HSE06 predicts that triclinic C18H16CoN14O2 (space group P-1) has a calculated least direct gap of 3.96 eV.

HSE06 gives monoclinic CsAgMoBr6 (space group C2) a calculated least direct gap of 0.82 eV.

HSE06 predicts that trigonal NaAcRuH6 (space group P3m1) has a calculated least direct gap of 2.56 eV, a calculated band gap with spin-orbit coupling of 2.53 eV and a calculated least direct gap with spin-orbit coupling of 2.53 eV.

HSE06 gives InIrF6 (space group C2/m) a calculated least direct gap of 3.56 eV, a calculated band gap with spin-orbit coupling of 3.24 eV and a calculated least direct gap with spin-orbit coupling of 3.26 eV.